Computed values

At the r2SCAN+rVV10 level, the clean Ag(111) surface after uptake of 1.2 Br atoms/nm² (periodic surface cell, 0.86 nm² in area) (remark: from a provisional projection) shows a mean Br–Ag pair ICOHP at the fcc adsorption site (added Br coordinated by 3 Ag) of -0.88 eV and an average order of the Br–Ag bonds as given by ICOBI for added bromine occupying an fcc hollow and attached to 3 Ag of 0.15.